Calculated properties

With r2SCAN, we obtain for gallium substituting for zinc ($\mathrm{Ga_{Zn}}$) (site 5 of 6) in Zn$_3$SeTe$_2$ (P3m1) (with 5.56% gallium) a unit-cell edge length a of 4.223 Å, a lattice parameter c of 20.86 Å, an average distance from the dopant site to its 4 nearest neighbors of 2.730 Å and a volume change per atom of 0.952 %.

Calculations on an InGa$_2$Al$_3$As$_6$(0 1 0) slab (Cm) (12.2 Å thin film) with PBEsol yield a calculated bandgap energy of 0.88 eV.

With r2SCAN, we obtain for a neutral Zn vacancy in Zn2SiO4 (I-42d) (28-atom cell) a total magnetic moment per cell of 2 μ_B and a largest on-site spin moment of 0.173 μ_B.

With PET-MAD-S 1.6 (machine-learned potential), we obtain for the (11-20) surface of wurtzite InN (P63mc) (10.6 Å film) a surface energy of 1.47 J/m².

Calculations on a neutral zirconium-site vacancy ($\mathrm{V_{Zr}}$) in ZrSiS (P4/nmm) (pure-element reservoirs, 24-atom supercell) with PBEsol (remark: doubtful: it includes the strain energy of another functional's geometry) yield an E$_f$ of 4.67 eV.

With r²SCAN+D3(BJ), we obtain for a neutral palladium-site vacancy ($\mathrm{V_{Pd}}$) in LaPd$_2$Ge$_2$ (I4/mmm) (25-atom simulation cell) a DOS within ~0.4 eV of E$_F$ of 0.541 states/eV per atom.

Calculations on the (001) surface of rock-salt ZrC (Fm-3m) (9.4 Å film) with PBE yield a mean nearest-neighbor separation of 2.303 Å, a film thickness t from the outermost nuclear positions of 7.041 Å and a shortest interatomic distance d$_{min}$ of 2.255 Å.

Calculations on carbon substituting for nitrogen ($\mathrm{C_{N}}$) (site 1 of 4) in HfSi$_2$N$_4$ (Cc) (1 in every 16 substituted) with RPBE (remark: doubtful) yield a total magnetic moment per cell of 1 μ_B.